Computed values

At the PBEsol on r2SCAN geometries level, Ga-for-Mo substitution in amorphous Mo2C (arithmetic mean over sites) (remark: not checked against measurements; a learned potential made the glass; sites were chosen for an easy hop of the host's atom) shows a binding energy to a neighbouring Mo vacancy (positive if they attract) of 0.28 eV.